Calculated properties

Ag2MgSe4Si (I-42m), uniaxial strain ε = +1.5% along [001]
functional: r2SCAN+SOC
elastic strain energy: 0.577 meV atom⁻¹
uniaxial normal stress (compression negative): 0.498 GPa

CNi3 (R-3c), +2% equibiaxial strain in (10-10), other strain components zero
functional: PET-OMAD-S (machine-learned potential)
elastic strain energy: 10.58 meV atom⁻¹
average in-plane stress (tensile positive): 8.539 GPa

kesterite-type Cu2GeTe4Zn, -0.5% biaxial strain parallel to (110)
functional: BEEF-vdW
elastic strain energy: 0.414 meV atom⁻¹
average in-plane stress (tensile positive): -0.424 GPa

2H-CuO2Y, +0.5% biaxial strain parallel to (0001)
functional: BLYP
elastic strain energy: 0.277 meV atom⁻¹
average in-plane stress (tensile positive): 0.894 GPa

Al2BiLaO6 (Imm2), uniaxial strain ∥ [100]: +3%, transverse dimensions constant
functional: DFT-LDA
elastic strain energy: 10.07 meV atom⁻¹
uniaxial normal stress (compression negative): 9.223 GPa

CdPb2S5Sn2 (R-3m), +1.5% equibiaxial strain in (0001), other strain components zero
functional: DFT (PBEsol)
elastic strain energy: 4.689 meV atom⁻¹
average in-plane stress (tensile positive): 2.050 GPa

GeO4Ti (I-4m2), -3.6% biaxial strain parallel to (110)
functional: PBEsol+U
elastic strain energy: 23.95 meV atom⁻¹
average in-plane stress (tensile positive): -9.606 GPa

AlGa2N3 (P3m1), uniaxial strain ∥ [0001]: +3%, transverse dimensions constant
functional: PET-MAD-S 1.6 (machine-learned potential)
elastic strain energy: 12.55 meV atom⁻¹
uniaxial normal stress (compression negative): 11.93 GPa

Ga5P4Sb (Imm2), +0.5% biaxial strain parallel to (100)
functional: GFN1-xTB (tight binding)
elastic strain energy: 0.508 meV atom⁻¹
average in-plane stress (tensile positive): 0.680 GPa

Al3PAsSb (C222), -2% uniaxial strain along [010]
functional: PET-OMat-S (machine-learned potential)
elastic strain energy: 1.996 meV atom⁻¹
uniaxial normal stress (compression negative): -1.236 GPa

GaNbPt (F-43m), uniaxial strain ε = +2% along [001]
functional: r2SCAN meta-GGA
elastic strain energy: 2.983 meV atom⁻¹
uniaxial normal stress (compression negative): 2.703 GPa

RbK2ScCl6 (R-3), +0.5% uniaxial strain along [11-20]
functional: DFT-LDA
elastic strain energy: 0.041 meV atom⁻¹
uniaxial normal stress (compression negative): 0.088 GPa

BiNbO4 (Cmc21), +1.5% uniaxial strain along [010]
functional: DFT (PBEsol)
elastic strain energy: 0.926 meV atom⁻¹
uniaxial normal stress (compression negative): 1.397 GPa

cubic perovskite BaO3Zr, uniaxial strain ε = +1% along [001]
functional: r2SCAN meta-GGA
elastic strain energy: 1.268 meV atom⁻¹
uniaxial normal stress (compression negative): 2.691 GPa

K2PbSe2O8 (R-3m), -2.4% biaxial strain in the (11-20) plane, other dimensions held
functional: DFT (PBEsol)
elastic strain energy: 5.912 meV atom⁻¹
average in-plane stress (tensile positive): -2.823 GPa

Pb2Se2SnTe (P-3m1), +1.5% biaxial strain parallel to (10-10)
functional: DFT (PBEsol)
elastic strain energy: 3.242 meV atom⁻¹
average in-plane stress (tensile positive): 1.167 GPa

ScIn2AlN4 (R3m), -1% biaxial strain in the (0001) plane
functional: PET-MAD-S 1.6+D3(BJ) (machine-learned potential)
elastic strain energy: 3.542 meV atom⁻¹
average in-plane stress (tensile positive): -5.245 GPa

Ag4Au2NbS8Ta (P-4m2), -3% biaxial strain parallel to (001)
functional: SevenNet-0+D3(BJ) (machine-learned potential)
elastic strain energy: 7.056 meV atom⁻¹
average in-plane stress (tensile positive): -1.518 GPa

Cl3InK (R3), +1% biaxial strain parallel to (0001)
functional: r2SCAN meta-GGA
elastic strain energy: 0.464 meV atom⁻¹
average in-plane stress (tensile positive): 0.226 GPa

Al3As2N (I-4m2), +3% biaxial strain parallel to (001)
functional: r2SCAN meta-GGA
elastic strain energy: 15.07 meV atom⁻¹
average in-plane stress (tensile positive): 4.486 GPa

beta-OPb, -0.5% biaxial strain parallel to (100)
functional: rVV10
elastic strain energy: 0.296 meV atom⁻¹
average in-plane stress (tensile positive): -0.470 GPa

tetradymite-type Sb2SeTe2, applied [1-100]–[0001] shear of +2.25%
functional: sX-LDA
elastic strain energy: 1.088 meV atom⁻¹
τ: 0.517 GPa

InGa5BAs7 (R3m), +1.5% uniaxial strain along [0001]
functional: HSE06 hybrid DFT
elastic strain energy: 2.309 meV atom⁻¹
uniaxial normal stress (compression negative): 2.230 GPa

As2Ga5N3 (R3m), +1% biaxial strain parallel to (10-10)
functional: PBEsol0
elastic strain energy: 2.297 meV atom⁻¹
average in-plane stress (tensile positive): 2.579 GPa

zinc-blende MgSe (F-43m), -0.8% biaxial strain in the (001) plane
functional: SOGGA11
remark: doubtful: the cells may be in different spin or electronic states, so their differences needn't come from the stated change
elastic strain energy: 0.543 meV atom⁻¹
average in-plane stress (tensile positive): -0.342 GPa

h-MgO (P6_3/mmc), +1.5% biaxial strain parallel to (11-20)
functional: MACE-MPA-0 (machine-learned potential)
elastic strain energy: 2.641 meV atom⁻¹
average in-plane stress (tensile positive): 2.528 GPa

gamma-BrH4N (P4/nmm), uniaxial strain ε = +1.5% along [100]
functional: PBEsol+D3
elastic strain energy: 0.282 meV atom⁻¹
uniaxial normal stress (compression negative): 0.609 GPa

TaRu3Ge2 (P4/mmm), +1.6% uniaxial strain along [001]
functional: r2SCAN meta-GGA
remark: doubtful
elastic strain energy: 2.700 meV atom⁻¹

Zn4SSeTe2 (Cm), +1.5% uniaxial strain along [010]
functional: Stillinger-Weber (force field)
elastic strain energy: 1.764 meV atom⁻¹
uniaxial normal stress (compression negative): 1.474 GPa

AsTe2 (C2/m), +1.5% shear strain between [001] and [010]
functional: HISS
elastic strain energy: 0.154 meV atom⁻¹
τ: 0.127 GPa

Fe3MoSi2 (P4/mmm), uniaxial strain ε = +0.8% along [001]
functional: MACE-MPA-0 (machine-learned potential)
elastic strain energy: 0.558 meV atom⁻¹
uniaxial normal stress (compression negative): 2.021 GPa

MgO4Zn3 (Cmmm), uniaxial strain ε = -0.8% along [100]
functional: rigid-ion Morse (force field)
elastic strain energy: 0.523 meV atom⁻¹
uniaxial normal stress (compression negative): -2.324 GPa